Relaxed structures from a DFT study of interstitial O near the interface of amorphous Al2O3 on amorphous SiO2

They can include metastable forms and reference structures, such as a clean host or a free molecule. Learned potentials proposed many of the starting structures, and made any amorphous part.

A periodic cell (Al52O149Si35), relaxed in r2SCAN:
236
Lattice="11 0 0 0 11 0 0 0 24.3453" pbc="T T T"
Al 2.14 8.851 0.024
Al 5.407 1.051 0.098
Al 2.477 2.869 0.105
O 3.96 8.961 0.25
O 0.952 2.013 0.296
O 2.991 6.18 0.307
Si 7.051 7.507 0.273
O 4.112 2.193 0.45
Si 8.861 5.303 0.418
O 10.495 9.821 0.477
Al 5.96 4.909 0.585
O 2.127 10.562 0.649
Al 10.502 2.916 0.825
Al 0.432 0.371 0.93
O 7.618 4.459 1.143
Al 9.898 7.948 1.089
O 9.695 1.401 1.239
O 5.991 6.625 1.193
O 8.07 8.386 1.217
O 9.502 6.184 1.644
O 1.814 8.124 1.61
Al 3.667 10.254 1.558
O 5.123 0.245 1.699
O 2.592 3.591 1.75
Al 2.379 6.461 1.905
Al 4.166 2.963 2.144
O 5.406 4.152 2.06
O 10.864 3.61 2.4
Al 8.556 1.269 2.576
O 10.507 8.535 2.601
O 0.547 10.941 2.681
O 1.179 5.595 2.847
Al 7.433 9.119 2.828
O 7.507 10.868 2.755
Al 10.3 5.256 2.944
Al 5.402 6.844 2.944
Al 1.204 9.27 2.885
O 7.116 2.308 3.003
Al 7.118 4.169 2.975
O 5.832 8.505 3.002
Al 5.939 0.901 3.23
Al 1.507 3.751 3.153
O 3.645 6.562 3.212
O 3.035 9.957 3.155
O 4.422 2.029 3.615
O 8.736 4.474 3.672
O 1.643 2.08 3.92
O 6.325 5.646 3.931
O 9.552 1.4 4.03
Al 0.3 0.983 4.059
O 8.399 8.418 4.096
Al 10.194 8.018 4.328
O 2.753 4.148 4.404
O 10.211 6.288 4.352
O 0.968 8.601 4.518
Al 3.858 10.338 4.661
O 5.551 10.878 4.659
Al 3.033 5.821 4.78
Al 3.144 2.404 4.975
Al 9.124 5.217 5.333
Al 9.357 2.357 5.506
O 10.868 3.216 5.499
O 0.231 10.949 5.542
O 2.985 0.578 5.596
O 3.558 8.852 5.598
O 4.396 5.759 5.839
Al 6.213 5.974 5.762
Al 7.883 8.242 5.799
O 8 6.416 6.006
Al 1.871 8.374 5.965
O 8.353 3.684 6.063
O 1.986 6.634 6.125
O 7.969 10.059 6.118
Al 6.502 0.063 6.211
O 6.104 7.764 6.166
O 9.836 8.364 6.201
Al 9.69 10.421 6.494
Al 1.614 0.184 6.624
O 6.557 1.711 6.569
O 3.512 3.013 6.677
O 10.289 5.475 6.729
O 9.429 1.222 6.831
Al 4.723 8.566 6.878
O 6.089 4.636 7.036
Al 10.973 3.927 7.062
Al 7.09 3.204 7.164
Al 4.328 4.588 7.275
O 5.592 10.039 7.257
O 1.7 9.534 7.361
Al 9.806 6.918 7.614
O 1.273 1.477 7.745
O 1.54 4.263 7.705
Al 1.832 5.977 7.83
O 10.146 10.466 8.23
Al 2.516 2.838 8.263
Al 10.504 1.314 8.374
O 10.124 3.116 8.415
O 3.528 5.897 8.353
O 0.452 6.977 8.467
O 8.761 8.123 8.54
O 4.001 8.765 8.521
O 8.702 5.698 8.762
O 7.342 3.305 8.969
O 4.243 3.63 8.98
Al 2.431 9.392 9.02
Al 5.716 9.624 8.997
Al 8.941 9.71 9.261
O 7.33 10.402 9.33
Al 8.966 4.053 9.368
Al 7.737 7.004 9.425
O 6.218 7.935 9.646
O 5.062 0.134 9.717
Al 5.814 3.655 9.854
O 1.919 2.751 9.953
O 2.429 10.869 9.969
Al 3.702 5.354 10.145
O 10.833 1.036 10.21
O 1.749 5.471 10.207
Al 0.672 6.892 10.245
O 1.892 8.223 10.315
O 5.608 5.298 10.415
Al 6.673 0.654 10.524
Al 1.585 1.254 10.817
O 8.293 1.246 10.938
O 9.763 4.167 10.918
O 9.505 9.878 10.88
O 5.912 2.412 11.127
O 4.002 6.887 11.134
Al 4.027 10.837 11.1
Si 9.645 0.427 11.237
O 7.777 6.753 11.161
Al 5.856 6.978 11.245
O 10.319 7.265 11.203
Al 1.51 3.971 11.294
Si 2.927 7.997 11.632
O 3.32 4.159 11.701
O 3.678 9.343 11.891
O 5.819 10.906 11.947
O 3.11 1.022 12.035
O 0.94 2.373 12.209
Si 9.053 7.086 12.168
O 7.583 3.986 12.279
Si 9.165 4.301 12.418
Si 6.429 2.956 12.626
O 0.903 4.955 12.639
O 10.169 0.64 12.752
O 2.002 7.383 12.787
O 6.011 7.747 12.829
O 9.258 5.765 13.075
O 8.578 8.256 13.176
Si 10.787 2.027 13.335
Si 3.697 4.019 13.296
O 9.733 3.214 13.44
O 5.301 3.852 13.363
Si 6.078 0.231 13.512
O 6.845 1.677 13.532
Si 1.656 5.99 13.584
Si 3.224 1.101 13.671
Si 7.081 8.402 13.835
O 3.093 2.679 14.014
O 3.082 5.31 14.065
O 4.626 0.485 14.181
O 6.867 10.004 14.16
O 2.075 0.166 14.316
O 0.724 6.434 14.806
O 0.184 1.768 14.874
O 7.058 7.713 15.305
Si 1.079 0.596 15.522
O 0.197 10.398 16.114
Si 0.033 6.496 16.24
O 9.825 5.429 16.429
O 10.429 7.973 16.522
O 2.008 1.205 16.679
Si 6.886 7.782 16.903
O 1.158 6.161 17.339
O 5.448 7.145 17.294
Si 10.717 9.371 17.268
O 7.071 9.358 17.392
O 8.166 1.128 17.586
O 1.651 3.593 17.636
O 7.874 6.712 17.616
Si 8.879 5.462 17.749
O 3.13 8 17.819
O 8.21 3.962 17.875
Si 1.887 2.059 18.023
O 9.446 9.932 18.081
Si 7.962 10.549 18.11
Si 1.89 5.068 18.25
O 3.472 5.445 18.256
Si 4.224 6.897 18.286
O 0.812 9.151 18.423
Si 8.022 2.486 18.534
O 0.71 1.378 18.949
O 3.249 1.919 18.888
Si 2.32 8.901 18.869
O 3.091 10.307 18.914
O 9.785 5.871 19.034
O 6.519 2.289 19.144
O 7.295 10.799 19.592
O 1.182 5.058 19.719
Si 3.382 0.594 19.816
O 9.057 2.408 19.813
O 4.663 7.14 19.844
Si 6.354 1.021 20.154
Si 10.749 5.567 20.297
O 2.348 8.15 20.307
O 4.862 0.495 20.36
Si 0.722 1.091 20.555
O 2.233 0.67 20.982
O 10.622 10.986 21.014
Si 3.646 7.52 21.062
Si 9.739 2.962 21.188
O 9.861 4.547 21.187
O 0.268 2.432 21.31
O 0.09 6.739 21.322
O 6.729 1.565 21.607
O 3.323 6.26 21.998
O 4.303 8.703 21.953
O 9.809 8.758 22.1
Si 9.846 10.328 22.259
O 8.962 2.443 22.508
Si 10.994 7.723 22.574
O 8.408 10.901 22.658
Si 7.769 1.395 22.805
O 1.413 8.426 22.896
O 2.539 4.024 23.199
Si 3.459 5.339 23.334
Si 4.954 9.263 23.294
O 5.122 10.836 23.27
O 5.023 4.906 23.524
O 6.33 8.454 23.573
O 10.845 10.633 23.586
O 7.911 6.329 23.873
O 10.473 7.148 23.983
O 7.009 1.66 24.196
O 9.893 4.235 24.222

A periodic cell (Al52O149Si35), relaxed in r2SCAN:
236
Lattice="11 0 0 0 11 0 0 0 24.3453" pbc="T T T"
Al 2.436 8.293 0.099
Al 5.197 1.069 0.173
Al 2.382 2.981 0.193
O 2.901 6.32 0.227
Si 7.083 7.364 0.253
O 0.986 1.955 0.429
Si 8.88 5.127 0.427
O 4.218 8.696 0.391
O 3.878 2.144 0.612
Al 5.987 4.691 0.564
O 2.359 10.221 0.608
Al 0.875 0.181 0.686
Al 10.441 2.78 0.876
O 9.314 1.554 1.19
O 7.646 4.328 1.179
O 6.029 6.465 1.159
Al 9.8 7.743 1.238
O 8.039 8.262 1.265
O 9.541 6.019 1.648
Al 3.818 9.989 1.636
O 1.851 7.908 1.732
O 5.085 0.214 1.758
O 2.563 3.846 1.8
Al 2.354 6.194 1.964
O 5.404 4.054 2.081
Al 4.062 2.991 2.244
O 10.866 3.546 2.412
O 0.574 10.827 2.445
Al 8.454 1.245 2.61
O 10.475 8.52 2.597
Al 7.351 9.075 2.828
O 7.434 10.82 2.792
Al 5.394 6.732 2.892
O 5.743 8.43 2.928
Al 1.228 9.146 2.856
Al 7.096 4.091 3.022
Al 10.27 5.144 3.026
O 1.135 5.533 3.065
O 7.05 2.257 3.158
O 3.661 6.373 3.194
O 3.023 9.854 3.192
Al 5.869 0.872 3.283
Al 1.429 3.675 3.273
O 4.369 1.998 3.661
O 8.724 4.36 3.72
Al 0.3 0.822 3.883
O 1.626 1.963 3.872
O 6.334 5.593 3.929
O 9.591 1.34 3.965
O 8.333 8.394 4.094
O 10.077 6.284 4.334
Al 10.148 8.006 4.335
O 2.728 4.034 4.463
O 0.937 8.533 4.51
Al 3.819 10.259 4.7
O 5.499 10.82 4.688
Al 2.975 5.734 4.792
Al 3.123 2.311 5.014
Al 9.408 2.386 5.388
O 10.876 3.342 5.38
Al 9.076 5.199 5.367
O 0.219 10.873 5.436
O 2.954 0.515 5.61
O 3.51 8.781 5.632
O 4.363 5.687 5.824
Al 6.173 5.936 5.759
Al 7.84 8.217 5.808
O 7.951 6.392 6.03
Al 1.819 8.309 5.975
O 8.372 3.641 6.085
O 1.952 6.571 6.141
O 6.053 7.728 6.15
O 7.934 10.043 6.115
Al 6.46 0.027 6.231
O 9.8 8.353 6.184
Al 9.659 10.429 6.431
Al 1.55 0.133 6.588
O 6.524 1.666 6.611
O 9.489 1.242 6.717
O 3.509 2.934 6.703
O 10.266 5.485 6.728
Al 4.682 8.508 6.907
Al 10.965 3.937 7.011
O 6.075 4.584 7.017
Al 7.092 3.161 7.159
Al 4.314 4.535 7.273
O 5.555 9.986 7.261
O 1.64 9.5 7.356
Al 9.788 6.916 7.62
O 1.238 1.448 7.696
O 1.534 4.229 7.675
Al 1.823 5.94 7.872
Al 2.491 2.793 8.249
O 10.084 10.486 8.176
Al 10.481 1.316 8.326
O 3.536 5.878 8.337
O 10.116 3.115 8.365
O 0.434 6.971 8.461
O 8.722 8.121 8.514
O 3.955 8.747 8.539
O 8.691 5.698 8.758
O 7.345 3.294 8.96
O 4.234 3.619 8.983
Al 2.386 9.383 9.018
Al 5.671 9.611 9.004
Al 8.898 9.715 9.219
Al 8.967 4.048 9.339
O 7.286 10.398 9.313
Al 7.71 6.998 9.412
O 6.188 7.923 9.631
O 5.02 0.126 9.712
Al 5.816 3.651 9.837
O 1.899 2.724 9.934
O 2.39 10.858 9.969
Al 3.705 5.332 10.128
O 1.732 5.453 10.146
O 10.803 1.036 10.17
Al 0.653 6.879 10.239
O 1.867 8.209 10.312
O 5.604 5.293 10.399
Al 6.638 0.652 10.508
Al 1.549 1.238 10.814
O 9.488 9.87 10.828
O 8.264 1.233 10.913
O 9.773 4.157 10.887
O 5.888 2.405 11.106
O 7.755 6.75 11.145
O 3.981 6.864 11.129
Al 3.997 10.831 11.106
Si 9.621 0.418 11.196
Al 5.837 6.971 11.237
O 10.296 7.257 11.182
Al 1.488 3.958 11.263
Si 2.91 7.983 11.621
O 3.298 4.152 11.673
O 3.67 9.324 11.874
O 5.793 10.911 11.937
O 3.064 0.99 12.057
Si 9.034 7.08 12.148
O 0.915 2.368 12.191
O 7.574 3.98 12.218
Si 9.155 4.293 12.382
Si 6.418 2.961 12.596
O 0.885 4.965 12.588
O 10.156 0.621 12.709
O 1.975 7.386 12.775
O 6 7.755 12.81
O 9.237 5.753 13.047
O 8.571 8.261 13.143
Si 10.756 2.008 13.309
O 5.293 3.87 13.324
Si 3.687 4.03 13.269
O 9.705 3.199 13.404
Si 6.076 0.241 13.498
O 6.842 1.688 13.506
Si 1.626 5.987 13.56
Si 3.221 1.112 13.691
Si 7.078 8.409 13.81
O 3.091 2.696 13.998
O 3.06 5.316 14.031
O 6.87 10.012 14.132
O 4.633 0.505 14.178
O 2.106 0.212 14.421
O 0.129 1.746 14.85
O 0.675 6.407 14.773
O 7.072 7.712 15.271
Si 1.051 0.644 15.576
O 0.247 10.384 16.137
Si 0.02 6.539 16.222
O 10.35 8.001 16.439
O 9.875 5.426 16.502
O 1.843 1.334 16.777
Si 6.933 7.838 16.87
O 1.206 6.346 17.294
O 5.469 7.304 17.295
Si 10.714 9.347 17.256
O 7.157 9.418 17.298
O 8.198 1.184 17.57
O 1.847 3.807 17.553
O 7.872 6.731 17.589
Si 8.911 5.521 17.811
Si 1.958 2.289 18.048
O 8.27 4.012 17.999
O 3.282 8.381 17.956
O 9.496 9.989 18.078
Si 8.013 10.595 18.072
Si 1.94 5.27 18.225
O 3.486 5.739 18.301
Si 4.28 7.16 18.34
O 0.765 8.979 18.405
Si 8.049 2.501 18.576
O 3.398 2.017 18.743
Si 2.237 9.033 18.997
O 9.808 6.057 19.063
O 0.83 1.895 19.17
O 6.543 2.288 19.175
O 2.611 10.568 19.23
O 7.331 10.784 19.541
O 1.187 5.161 19.667
Si 3.404 0.821 19.839
O 9.049 2.314 19.862
O 4.752 7.314 19.899
O 4.883 0.354 20.128
Si 6.366 0.963 20.113
Si 10.757 5.616 20.306
O 2.349 8.152 20.359
Si 0.917 1.395 20.723
O 9.829 4.527 21.032
O 0.299 10.931 21.002
O 2.508 1.344 21.111
Si 3.675 7.564 21.095
Si 9.576 2.979 21.251
O 0.114 6.6 21.511
O 6.551 1.423 21.625
O 0.03 2.369 21.657
O 3.401 6.22 21.942
O 8.941 0.193 21.983
O 10.141 8.866 21.961
O 4.289 8.689 22.08
Si 10.383 10.419 22.243
O 8.517 2.841 22.47
Si 0.108 7.753 22.623
Si 7.478 1.686 22.898
O 1.601 8.252 22.962
O 8.22 0.256 23.279
O 2.428 4.095 23.258
Si 3.423 5.354 23.303
Si 5.065 9.173 23.379
O 5.153 10.749 23.431
O 6.452 8.334 23.509
O 4.932 4.839 23.593
O 10.909 10.636 23.731
O 7.993 6.2 23.884
O 6.539 2.106 24.149
O 10.471 7.407 24.065
O 9.989 4.152 24.226

A periodic cell (Al52O149Si35), relaxed in r2SCAN:
236
Lattice="11 0 0 0 11 0 0 0 24.3453" pbc="T T T"
Al 5.384 1.005 0.121
Al 2.294 8.387 0.107
Al 2.487 2.858 0.18
O 2.889 6.294 0.225
Si 7.052 7.364 0.262
O 4.092 8.768 0.342
Si 8.914 5.134 0.401
O 1.078 1.91 0.514
O 4.09 2.144 0.53
Al 6.014 4.788 0.583
Al 0.502 0.143 0.832
O 2.139 10.196 0.76
Al 10.568 2.76 0.898
Al 9.848 7.734 0.977
O 10.421 9.453 1.058
O 7.671 4.34 1.176
O 5.993 6.511 1.198
O 8.063 8.207 1.241
O 9.666 1.319 1.259
O 9.585 6.044 1.615
Al 3.74 10.11 1.552
O 5.141 0.175 1.719
O 2.654 3.717 1.798
O 1.852 7.895 1.758
Al 2.413 6.235 1.956
O 5.465 4.068 2.082
Al 4.18 2.94 2.199
O 10.914 3.534 2.443
O 10.548 8.631 2.391
Al 8.572 1.188 2.59
O 7.514 10.791 2.745
O 0.635 10.891 2.675
Al 7.466 9.044 2.811
Al 1.384 9.264 2.82
Al 5.445 6.732 2.95
Al 7.157 4.081 3.002
Al 10.335 5.163 2.984
O 1.204 5.508 3.014
O 7.146 2.23 3.065
O 5.896 8.386 3.058
Al 5.958 0.835 3.235
Al 1.528 3.673 3.238
O 3.705 6.41 3.208
O 3.136 9.871 3.184
O 4.442 1.969 3.643
O 8.778 4.403 3.701
Al 0.331 0.905 4.03
O 9.59 1.348 4.037
O 1.672 2.017 3.984
O 6.367 5.558 3.958
O 8.495 8.471 4.108
O 10.165 6.319 4.296
O 0.946 8.573 4.444
O 2.809 4.067 4.459
Al 10.211 8.023 4.465
Al 3.905 10.295 4.698
O 5.591 10.833 4.68
Al 3.033 5.758 4.791
Al 3.193 2.343 5.022
Al 9.132 5.214 5.339
Al 9.387 2.394 5.45
O 10.863 3.322 5.438
O 0.257 10.904 5.542
O 3.027 0.527 5.634
O 3.553 8.807 5.612
Al 6.221 5.948 5.772
Al 7.876 8.242 5.808
O 4.401 5.744 5.853
Al 1.854 8.356 5.933
O 8.005 6.422 5.986
O 8.362 3.683 6.076
O 1.973 6.616 6.112
O 7.988 10.05 6.147
Al 6.512 0.047 6.239
O 6.106 7.745 6.175
O 9.871 8.349 6.246
Al 9.699 10.468 6.493
Al 1.629 0.16 6.636
O 6.565 1.689 6.613
O 3.55 2.97 6.719
O 10.3 5.508 6.717
O 9.481 1.264 6.79
Al 4.716 8.524 6.902
Al 10.986 3.955 7.04
O 6.101 4.623 7.051
Al 7.107 3.191 7.177
Al 4.34 4.577 7.293
O 5.586 10.009 7.256
O 1.692 9.504 7.356
Al 9.822 6.922 7.648
O 1.281 1.474 7.731
O 1.562 4.26 7.683
Al 1.847 5.976 7.839
O 10.13 10.5 8.226
Al 2.523 2.829 8.271
O 3.543 5.908 8.349
Al 10.517 1.339 8.368
O 10.144 3.141 8.398
O 0.465 6.969 8.479
O 8.762 8.133 8.543
O 3.996 8.762 8.538
O 8.714 5.709 8.757
O 7.36 3.311 8.978
O 4.247 3.65 9.005
Al 2.422 9.383 9.026
Al 5.704 9.627 9.002
Al 8.93 9.726 9.252
O 7.317 10.413 9.322
Al 8.982 4.063 9.364
Al 7.738 7.011 9.425
O 6.219 7.938 9.636
O 5.05 0.141 9.716
Al 5.832 3.669 9.86
O 1.924 2.74 9.955
O 2.418 10.865 9.97
Al 3.714 5.349 10.145
O 10.83 1.052 10.203
O 1.761 5.458 10.189
Al 0.685 6.879 10.259
O 1.893 8.217 10.319
O 5.623 5.31 10.413
Al 6.663 0.666 10.52
Al 1.58 1.249 10.83
O 8.287 1.252 10.926
O 9.774 4.172 10.913
O 9.504 9.886 10.865
O 5.908 2.423 11.128
O 4.005 6.883 11.135
Al 4.024 10.841 11.109
Si 9.64 0.435 11.225
O 7.781 6.757 11.156
Al 5.859 6.987 11.239
O 10.321 7.265 11.195
Al 1.518 3.965 11.293
Si 2.933 7.995 11.634
O 3.323 4.161 11.703
O 3.685 9.341 11.886
O 5.812 10.924 11.945
O 3.093 1.007 12.054
O 0.939 2.372 12.215
Si 9.057 7.09 12.163
O 7.588 3.995 12.261
Si 9.171 4.305 12.412
Si 6.429 2.975 12.625
O 0.897 4.965 12.614
O 10.164 0.639 12.738
O 1.999 7.386 12.781
O 6.014 7.782 12.803
O 9.258 5.769 13.068
O 8.585 8.267 13.16
Si 10.779 2.02 13.337
Si 3.699 4.033 13.301
O 9.732 3.214 13.433
O 5.305 3.879 13.36
Si 6.086 0.25 13.509
O 6.849 1.697 13.528
Si 1.638 5.995 13.576
Si 3.228 1.109 13.693
Si 7.087 8.425 13.813
O 3.104 2.69 14.015
O 3.063 5.317 14.064
O 6.891 10.027 14.139
O 4.638 0.498 14.185
O 2.096 0.192 14.379
O 0.672 6.44 14.766
O 0.151 1.744 14.876
O 7.042 7.727 15.271
Si 1.075 0.619 15.568
Si 10.959 6.529 16.192
O 0.255 10.382 16.16
O 9.769 5.44 16.384
O 10.321 8.001 16.433
O 1.937 1.298 16.728
Si 6.86 7.831 16.867
O 1.104 6.266 17.29
O 5.403 7.243 17.254
Si 10.671 9.345 17.258
O 7.054 9.406 17.331
O 8.113 1.176 17.581
O 1.664 3.719 17.593
O 7.818 6.738 17.58
Si 8.809 5.474 17.698
O 8.099 3.994 17.825
O 3.147 8.185 17.88
Si 1.861 2.197 18.048
O 9.418 9.981 18.033
Si 7.934 10.587 18.08
Si 1.857 5.194 18.211
O 3.429 5.59 18.212
Si 4.203 7.023 18.277
O 0.692 8.97 18.438
Si 7.951 2.531 18.532
O 3.251 2.014 18.861
Si 2.204 8.948 18.936
O 0.684 1.648 19.04
O 9.731 5.875 18.967
O 2.716 10.459 19.019
O 6.472 2.288 19.188
O 7.261 10.789 19.558
O 1.159 5.19 19.683
Si 3.286 0.715 19.835
O 9.012 2.535 19.781
O 4.67 7.184 19.839
Si 6.284 0.968 20.132
O 4.789 0.4 20.218
Si 10.707 5.688 20.238
O 2.342 8.163 20.351
Si 0.676 1.227 20.624
O 10.721 10.957 20.902
O 2.237 0.982 21.059
Si 3.64 7.497 21.062
Si 9.597 3.107 21.194
O 9.885 4.672 21.181
O 10.972 6.948 21.175
O 0.034 2.425 21.491
O 6.559 1.397 21.64
O 3.334 6.185 21.947
O 4.297 8.615 22.028
O 9.86 8.941 22.283
Si 10.066 10.532 22.348
O 8.563 2.813 22.396
Si 10.962 7.779 22.549
O 8.601 0.177 22.616
Si 7.698 1.497 22.764
O 1.433 8.284 22.983
O 2.492 4.019 23.276
Si 3.423 5.326 23.32
Si 4.998 9.155 23.344
O 5.086 10.731 23.362
O 0.038 10.932 23.524
O 4.963 4.874 23.601
O 6.396 8.349 23.551
O 7.899 6.153 23.891
O 10.398 7 23.857
O 6.934 1.695 24.178
O 9.966 4.066 24.257

A periodic cell (Al52O149Si35, charge +1, net moment 1 μB), relaxed in r2SCAN:
236
Lattice="11 0 0 0 11 0 0 0 24.3453" pbc="T T T"
Al 2.469 8.175 0.138
Al 2.44 3.051 0.231
O 2.895 6.283 0.157
Si 7.096 7.317 0.212
Al 5.079 1.033 0.295
Si 8.883 5.074 0.437
O 4.282 8.536 0.35
O 1.082 1.95 0.519
Al 5.942 4.634 0.606
O 2.509 10.057 0.731
Al 1.137 0.152 0.768
O 3.836 2.159 0.815
Al 10.528 2.762 0.925
O 9.295 1.589 1.144
O 6.042 6.43 1.13
O 7.631 4.296 1.192
Al 9.799 7.708 1.254
O 8.029 8.215 1.256
O 9.573 5.967 1.649
O 2.583 4.113 1.673
O 1.792 7.712 1.738
O 5.104 0.115 1.814
Al 4.069 9.674 1.786
Al 2.348 5.959 1.938
O 5.384 4.058 2.162
Al 3.905 3.184 2.499
O 10.916 3.559 2.462
O 0.677 10.758 2.464
Al 8.457 1.231 2.588
O 10.452 8.532 2.595
O 5.619 8.495 2.738
Al 5.372 6.721 2.829
Al 1.287 9.027 2.846
Al 7.308 9.075 2.775
O 7.462 10.807 2.755
Al 7.086 4.076 3.03
Al 10.266 5.141 3.063
O 3.671 6.333 3.136
O 7.07 2.236 3.171
O 3.069 9.671 3.244
Al 5.854 0.861 3.292
O 1.208 5.465 3.381
O 4.398 1.936 3.687
Al 1.182 3.592 3.753
O 8.735 4.277 3.759
Al 0.328 0.684 3.902
O 9.663 1.343 3.889
O 6.378 5.659 3.892
O 1.607 1.869 4.017
O 8.239 8.397 4.074
O 2.913 3.885 4.269
O 9.955 6.323 4.285
Al 10.105 8.039 4.326
O 0.918 8.47 4.51
Al 2.888 5.683 4.689
Al 3.836 10.157 4.737
O 5.511 10.754 4.677
Al 3.205 2.177 5.042
O 10.963 3.467 5.246
Al 9.428 2.465 5.254
Al 9.009 5.265 5.372
O 0.224 10.786 5.445
O 2.991 0.421 5.649
O 4.307 5.626 5.731
Al 6.111 5.956 5.717
O 3.481 8.716 5.691
Al 7.798 8.238 5.805
Al 1.785 8.242 5.991
O 8.457 3.668 6.119
O 7.889 6.418 6.051
O 1.922 6.505 6.138
O 5.993 7.742 6.11
O 7.923 10.069 6.107
Al 6.439 0.025 6.229
O 9.755 8.363 6.157
Al 9.637 10.474 6.403
O 6.546 1.68 6.545
Al 1.553 0.074 6.604
O 9.576 1.317 6.591
O 3.493 2.91 6.672
O 10.251 5.527 6.677
O 6.062 4.569 6.933
Al 10.941 3.982 6.972
Al 4.657 8.488 6.961
Al 7.11 3.171 7.122
Al 4.301 4.524 7.215
O 5.54 9.98 7.263
O 1.608 9.452 7.381
O 1.526 4.213 7.622
Al 9.785 6.942 7.614
O 1.245 1.435 7.661
Al 1.829 5.92 7.895
O 10.021 10.56 8.142
Al 2.485 2.782 8.227
Al 10.49 1.353 8.288
O 10.119 3.145 8.325
O 3.564 5.888 8.289
O 0.426 6.969 8.445
O 8.722 8.149 8.503
O 3.948 8.768 8.584
O 8.695 5.721 8.733
O 7.341 3.314 8.92
O 4.233 3.62 8.936
Al 2.366 9.38 9.04
Al 5.655 9.636 9.015
Al 8.877 9.747 9.204
Al 8.962 4.069 9.316
O 7.267 10.422 9.307
Al 7.711 7.019 9.397
O 6.185 7.937 9.609
O 5.006 0.166 9.699
Al 5.81 3.66 9.803
O 1.898 2.731 9.908
O 2.371 10.87 9.963
O 10.8 1.073 10.137
Al 3.719 5.348 10.094
O 1.744 5.457 10.058
Al 0.643 6.876 10.227
O 1.852 8.204 10.324
O 5.602 5.305 10.361
Al 6.628 0.682 10.499
Al 1.539 1.254 10.805
O 9.495 9.902 10.799
O 8.26 1.262 10.886
O 9.767 4.174 10.86
O 5.886 2.429 11.083
O 7.747 6.759 11.126
O 3.973 6.866 11.118
Al 3.988 10.854 11.095
Si 9.62 0.452 11.166
Al 1.493 3.976 11.225
Al 5.833 6.984 11.22
O 10.281 7.276 11.15
O 3.293 4.169 11.642
Si 2.913 7.993 11.623
O 3.684 9.333 11.84
O 5.785 10.936 11.923
O 3.044 0.993 12.058
Si 9.027 7.098 12.127
O 0.915 2.406 12.171
O 7.573 4.001 12.197
Si 9.153 4.315 12.359
O 0.884 5.041 12.502
Si 6.414 2.986 12.576
O 10.162 0.652 12.676
O 1.993 7.429 12.804
O 5.996 7.775 12.789
O 9.236 5.775 13.026
O 8.567 8.286 13.113
Si 3.679 4.045 13.243
Si 10.757 2.035 13.289
O 5.286 3.898 13.296
O 9.715 3.232 13.388
Si 6.075 0.265 13.483
O 6.838 1.714 13.485
Si 1.614 6.012 13.537
Si 3.22 1.127 13.69
Si 7.077 8.432 13.784
O 3.091 2.713 13.979
O 3.034 5.32 14.008
O 6.871 10.034 14.113
O 4.636 0.525 14.169
O 2.119 0.236 14.451
O 0.124 1.757 14.829
O 0.64 6.386 14.751
O 7.083 7.731 15.245
Si 1.033 0.657 15.575
O 0.234 10.383 16.116
Si 10.993 6.538 16.202
O 10.332 8.003 16.434
O 9.848 5.426 16.503
O 1.767 1.345 16.817
Si 6.916 7.849 16.838
O 5.439 7.333 17.241
Si 10.709 9.351 17.241
O 1.183 6.361 17.275
O 7.145 9.427 17.286
O 8.16 1.197 17.608
O 1.847 3.831 17.559
O 7.834 6.732 17.577
Si 8.876 5.529 17.803
O 8.236 4.017 18.026
O 3.277 8.434 17.952
Si 1.934 2.318 18.063
O 9.492 10.005 18.065
Si 8.003 10.59 18.063
Si 1.927 5.303 18.214
O 3.466 5.785 18.292
Si 4.271 7.2 18.308
O 0.754 8.995 18.407
Si 8.025 2.512 18.61
O 3.376 2.021 18.747
Si 2.226 9.052 19.005
O 9.767 6.067 19.061
O 0.812 1.976 19.22
O 6.542 2.282 19.271
O 2.572 10.59 19.286
O 7.33 10.747 19.55
O 1.167 5.198 19.657
Si 3.38 0.847 19.86
O 9.034 2.336 19.899
O 4.774 7.35 19.86
Si 6.36 0.91 20.128
O 4.857 0.373 20.168
Si 10.739 5.657 20.288
O 2.36 8.157 20.359
Si 0.916 1.477 20.762
O 0.331 10.984 21.043
O 2.505 1.409 21.139
O 9.832 4.573 21.062
Si 3.707 7.575 21.069
Si 9.542 3.039 21.269
O 0.082 6.67 21.474
O 6.629 1.216 21.679
O 10.964 2.379 21.719
O 3.457 6.218 21.904
O 4.322 8.712 22.046
O 10.154 8.928 22.05
O 9.107 0.324 22.239
Si 10.598 10.415 22.345
O 8.411 2.925 22.457
Si 0.112 7.745 22.653
Si 7.374 1.804 22.933
O 1.593 8.258 23.002
O 2.491 4.035 23.179
Si 3.453 5.325 23.253
O 8.396 0.417 23.38
Si 5.085 9.137 23.375
O 6.502 8.317 23.466
O 5.182 10.717 23.517
O 4.96 4.802 23.582
O 0.104 10.681 23.81
O 8.026 6.151 23.878
O 10.444 7.376 24.067
O 6.426 2.104 24.178
O 10.003 4.093 24.254
